First-principles data

We ran DFT-LDA on In$_3$AlAs$_4$ (P-43m, No. 215) (with the lattice vectors of AlGa$_3$As$_4$) and found that its lowest optical phonon frequency at Γ (imaginary shown as negative) is -32.14 cm^-1.
When Ru$_3$CoTiSi$_{10}$ (R3m, No. 160) is calculated with PET-OMat-S (machine-learned potential), the lowest optical phonon frequency at Γ (imaginary shown as negative) is 59.35 cm^-1.
When YGaAl2N4 (P3m1) (on the lattice of InGaAl2N4) is calculated with PET-MAD-S 1.6 (machine-learned potential), the lowest optical phonon frequency at Γ (imaginary shown as negative) is 53.82 cm^-1.
We ran GGA-PBE on NbYN$_2$S (P-6m2, No. 187) (+1% [0001] uniaxial strain) and found that its lowest optical phonon frequency at Γ (imaginary shown as negative) is 66.96 cm^-1.
When TaCrS$_4$ (P-6m2, No. 187) is calculated with optB88-vdW, the lowest optical phonon frequency at Γ (imaginary shown as negative) is 24.61 cm^-1.
We ran PET-OMat-S (machine-learned potential) on perovskite CsCdF3 and found that its lowest optical phonon frequency at Γ (imaginary shown as negative) is 75.09 cm^-1.
We ran PET-OMAD-S (machine-learned potential) on Ga$_3$InO$_6$ (R3, No. 146) (under uniaxial strain of +2.4% in the [0001] direction, other dimensions fixed) and found that its lowest optical phonon frequency at Γ (imaginary shown as negative) is 128.4 cm^-1.
We ran GGA-PBEsol on alpha-PbF2 (Pnma) (-1% biaxial strain in the (010) plane) and found that its lowest optical phonon frequency at Γ (imaginary shown as negative) is 21.82 cm^-1, its average electronic part of the relative permittivity is 3.736 and its mean long-wavelength refractive index is 1.933. Experimentally, unstrained PbF2 (orthorhombic, Pnma) has a refractive index of 1.83 (powder, average index). Experimentally, unstrained PbF2 (phase not stated) has an electronic permittivity of 3.08.
When SnGe (P6$_3$mc, No. 186) ((11-20)-plane biaxial strain: +2.4%) is calculated with GFN1-xTB (tight binding), the lowest optical phonon frequency at Γ (imaginary shown as negative) is 33.54 cm^-1.
When InPS$_4$ (I-4, No. 82) ((001)-plane biaxial strain: -1%) is calculated with GGA-PBE, the lowest optical phonon frequency at Γ (imaginary shown as negative) is 76.97 cm^-1, the average electronic part of the relative permittivity is 5.407, the mean long-wavelength refractive index is 2.325 and the birefringence n$_∥$ − n$_⊥$ relative to the optic axis is 0.097. In experiments on unstrained InPS4 (I-4), the refractive index is 2.4159 (at 643.8 nm, along c).
We ran SevenNet-l3i5 (machine-learned potential) on InSc$_2$Y$_2$N$_5$ (R3m, No. 160) and found that its lowest optical phonon frequency at Γ (imaginary shown as negative) is 83.23 cm^-1.
We ran MEAM (force field) on Co$_6$FeMn (Fm-3m, No. 225) and found that its lowest optical phonon frequency at Γ (imaginary shown as negative) is 121.4 cm^-1.
We ran r²SCAN on CsH2PO4 (P21) (-0.8% biaxial strain in the (001) plane) and found that its lowest optical phonon frequency at Γ (imaginary shown as negative) is 44.81 cm^-1, its average electronic part of the relative permittivity is 2.327 and its mean long-wavelength refractive index is 1.525. In the lab, unstrained CsH2PO4 (P21/m) shows a refractive index of 1.524 (at 589 nm, greatest principal value, optical microscopy).
When CSi$_5$N$_8$ (I-4, No. 82) is calculated with GFN1-xTB (tight binding), the lowest optical phonon frequency at Γ (imaginary shown as negative) is 238.0 cm^-1.
We ran PET-OMat-S (machine-learned potential) on PtCo$_6$W$_3$Nb$_3$ (Cm, No. 8) and found that its lowest optical phonon frequency at Γ (imaginary shown as negative) is 68.71 cm^-1.
We ran PET-OMat-S (machine-learned potential) on Ti2IrNiSi4 (Pm) and found that its lowest optical phonon frequency at Γ (imaginary shown as negative) is 83.05 cm^-1.
We ran PET-OMAD-S (machine-learned potential) on HgSn$_2$N$_2$ (P4mm, No. 99) and found that its lowest optical phonon frequency at Γ (imaginary shown as negative) is -38.82 cm^-1.
We ran SevenNet-0 (machine-learned potential) on Cu2SnGeO6 (R3) and found that its lowest optical phonon frequency at Γ (imaginary shown as negative) is 68.59 cm^-1.
We ran PET-OMat-S (machine-learned potential) on Al$_2$CuCo (Fm-3m, No. 225) and found that its lowest optical phonon frequency at Γ (imaginary shown as negative) is 151.2 cm^-1.
When PtNiSi2 (Pmc21) (at 5 GPa) is calculated with r²SCAN, the lowest optical phonon frequency at Γ (imaginary shown as negative) is 80.99 cm^-1.
We ran PBE+D3(BJ) on HgSrPBr (Pmm2, No. 25) (+1% [010] uniaxial strain) and found that its lowest optical phonon frequency at Γ (imaginary shown as negative) is 39.77 cm^-1.
When Zn3Sb2O8 (C2/c) is calculated with MACE-MPA-0 (machine-learned potential), the lowest optical phonon frequency at Γ (imaginary shown as negative) is 34.25 cm^-1.
We ran SevenNet-l3i5 (machine-learned potential) on HfMo2N3 (P-3m1) and found that its lowest optical phonon frequency at Γ (imaginary shown as negative) is 48.48 cm^-1.
When Zn$_3$CdMg$_2$O$_6$ (R3, No. 146) (+1.2% [0001] uniaxial strain) is calculated with GGA-PBEsol, the lowest optical phonon frequency at Γ (imaginary shown as negative) is 79.26 cm^-1.